Calculated properties

compound, case, functional, remark, result
amorphous InGaZnO₄, "O atom (bonded to 1 In, 1 Ga and 2 Zn at 1.85 to 2.35 Å), quenched structure 3, no defects", HSE06 on r2SCAN geometries, such values missed their lab check; a learned potential made the glass, ¹⁷O quadrupole coupling constant (C_Q) -2.97 MHz
heavily Nb-doped In₂O₃ (Ia-3) with 3.12% substitution on the In sublattice (9.5×10²⁰ cm⁻³), "charge-neutral periodic doping, site bonded to 6 oxygen atoms, cell fixed to the undoped r2SCAN lattice, dopant site symmetry 2, no spin-orbit interaction", r²SCAN, "not checked against measurements; another form is close in energy, and other methods may prefer it", "height of the Fermi level above the conduction band bottom for rigid-band doping of the pure crystal to the same free-electron density 1.691 eV; DOS at the Fermi level in the rigid-band approximation (undoped host, same electron density) 2.4e+21 per eV per cm³"
hydroxylated (101) face of α-cristobalite SiO₂ with 4.9 OH nm⁻² present as single silanols, "band of the Hf-O stretch of OH bonded to Hf (mixed with the motion of the slab's own bonds; the highest in wavenumber of 3 such; one mode per cell) at the reacting site before the step Hf-O-H* + ZrCl4 → Hf-O-ZrCl3* + HCl (earlier: HfCl4 binds at O-H and loses Cl as HCl, then H2O replaces the grafted group's Cl with OH, releasing HCl (three times)), A_cell = 1.6 nm²", GGA-PBEsol, "such values missed their lab check in r2SCAN+rVV10; less sure, as it couples to atoms that were held", harmonic frequency 699 1/cm
P occupying Mo sites at the coincidence-lattice interface of tetragonal MoSi₂(110) against Ta-terminated TaN(0001) (WC structure), "Γ = 1/0.71 atoms/nm², 4:9 interface supercell, twisted by 0.1°, TaN lattice strained 2.8% and 2.5%", r²SCAN, "not checked against measurements; an idealized interface, with no sites tried inside the TaN", "minimum segregation energy over all sites, relative to a substitutional site in bulk MoSi₂ (negative if bound) -4.00 eV"